At the binary-encounter-Bethe (BEB) theory on G0W0 levels//ωB97X-D3(BJ) level, gaseous HfF4(PMe3) (name: tetrafluoro(trimethylphosphine)hafnium) (remark: not checked against measurements) shows a total electron impact ionisation cross-section at 12 eV of 0.226 Å², a total electron impact ionisation cross-section at 15 eV of 1.11 Å², a total electron impact ionisation cross-section at 20 eV of 5.37 Å², a total electron impact ionisation cross-section at 30 eV of 12.1 Å², a total electron impact ionisation cross-section at 50 eV of 18.3 Å² and a total electron impact ionisation cross-section at 70 eV of 20.3 Å².
At the harmonic transition-state theory on RPBE//rev-vdW-DF2 level, Mo(CH2CHCHCH2)3* → Mo(CH2CHCHCH2)2(CH2CHCCH2)* + H* on Mo(110) precovered with 11.4 H/nm² (lateral cell area: 1.75 nm²) (remark: may be too fast, as any rise to the separated fragments isn't counted) shows a log10 γ (reaction probability per gas-phase collision with the surface, no blocking by the layer, 300 °C) of -10.0.
According to RPBE, a regular Si-N bond near the interface of Si3N4-covered polar Al0.25Ga0.75N faces (1.1 Å into the amorphous Si3N4 from interface 2, the N face, (000-1), of Al0.25Ga0.75N against Si3N4, total charge 0, reaction: among the atoms of Si-N + a free H atom, a step that forms N-H) (remark: one path at one site in one model; a more direct path may be much lower; an end point may not be fully relaxed; the start is hardly a minimum; the climb out of an intermediate well exceeds this barrier; more than one step, with one saddle converged; no saddle lies above both ends; not checked against measurements) has a forward activation energy of 0.00 eV.
According to hybrid DFT (HSE06), Zn_Hf near the a-HfO2/a-InGa3Zn2O8 interface (at a depth of 1.0 Å in amorphous HfO2 from interface 1, 5-fold coordinated by O) (remark: one site in one model; involves a charge at which the stack's own anions bond to each other; this method missed its lab check) has an effective Hubbard correlation energy U of the defect at charge 0 of 1.02 eV.
According to PBE0-D3(BJ) on r2SCAN+rVV10 geometries, the reaction La-O + HCl → La-Cl + H-O of one molecule with one La-O bond in amorphous LaAlO3 (at one 2.67 Å bond picked as typical, with the attacked La bonded to 7 O, and the leaving O to 1 Al and 3 La at angles of 100°, 102° and 103° to the bond) (remark: a learned potential made the glass) has a calculated band gap Eg at Γ of the pristine host (no molecule present) of 6.00 eV.
According to r2SCAN on r2SCAN+rVV10 geometries, the reaction Si-O + HCl → Si-Cl + H-O of one molecule with one Si-O bond in a-SiOₓ (x = 1.75, Si40O70 model) (representative scissile bond of 1.62 Å, attacked Si center 4-fold coordinated by O, departing O 2-fold by Si with a bond angle of 127°) (remark: barely checked against measurements; the glass is a bond-switching model; probably about 0.2 eV too low, to judge by coupled cluster on molecules) has a TS energy (relative to the isolated molecule and bare glass) of 1.89 eV and an activation energy Ea from the lowest-energy pre-reaction state at the bond of 1.86 eV.
According to DFT (r2SCAN), the Al-S pair (Al on Ru's site and S on Ru's site) in Ru (space group P63/mmc) (96-site supercell, 3.63 Å apart, on lattice sites 3.79 Å apart, sharing 2 host neighbours) has a d_min(S-Ru) of 2.35 angstrom and a distance of the sulfur atom from its nominal lattice position of 0.52 angstrom.
According to DFT (r2SCAN), polar orthorhombic (Pca21) Hf0.5Zr0.5O2 with Ti on 12.5% of the cation sites ((111) film at -2% biaxial strain, one quasi-random Hf14Zr14Ti4O64 cell, lowest unconstrained path found for polarization reversal in 32 formula units) (remark: not checked against measurements) has a transition-state energy for polarization switching, relative to the initial polar state of 22.0 meV per formula unit.
According to harmonic transition-state theory on rev-vdW-DF2, the reaction of adsorbed AlH(CH3)2 with adsorbed CuI to form adsorbed AlH(CH3)2I and an adsorbed copper atom on Al/Cu-terminated θ-CuAl2(101) (remark: this method missed its lab check on barriers; a bond is so stretched that an adsorbate may be little more than its pieces) has a common logarithm of the rate constant of the back reaction in s⁻¹ per site, at 300 °C and unit coverages of 7.1.
At the r2SCAN+rVV10 level, P dopant at the coincidence-site-lattice interface between Rh(111) and two stacked graphene sheets (1 solute per 0.81 nm², 13:16 surface-cell coincidence, twist 13.9°, graphene strain -1.6% and -1.6%) (remark: the same calculation in r2SCAN missed its lab check; an idealized interface, with no sites tried inside the graphene; the host has moments that may be an artifact) shows a W_sep(with solute) − W_sep(clean) per solute atom (Rice-Wang, solute on the graphene fracture surface) of 5.06 eV and a change in the work of separation per unit interface area, solute segregated to the graphene fracture surface of 1.00 J m-2.
At the PBEsol (partly with r2SCAN force constants) + T-matrix and Boltzmann transport level, Ce at the In position (Ce_In) in ZnInGaO4 (space group No. 160) (ordered approximant, 1e20 defects/cc, each with charge +1, excl. free-carrier scattering, directional avg.) (remark: the same calculation in r2SCAN missed its lab check on dopants that give free carriers; the defect's scattering is probably a little low; the real, disordered material conducts heat much less well) shows a phonon thermal conductivity kph at room temperature for a Casimir length of 20 nm of 5.10 W/mK, a phonon thermal conductivity kph at room temperature for a Casimir length of 100 nm of 8.94 W/mK and a phonon thermal conductivity kph at room temperature for a Casimir length of 1000 nm of 15.0 W/mK.
According to LAK on r2SCAN geometries, a Ga atom (bonded to 4 O; 3.63 Å from the defect) at an O vacancy with one H 2.5 Å away (charge -1; as H on metal; the missing O was bonded to 1 Ga and 3 Zn; the metals nearest to the vacant site are Ga at 1.6 Å, Zn at 1.6 Å, Zn at 1.7 Å, Zn at 2.5 Å and Ga at 3.2 Å) in a-Ga-Zn-O (cation ratio Ga:Zn = 1:5) (remark: such values missed their lab check; a learned potential made the glass; metals trap two of the electrons, and in HSE06 such forms are almost never as stable as charge +1) has a ⁷¹Ga quadrupole coupling C_Q (eQV_zz/h) of -18.0 MHz.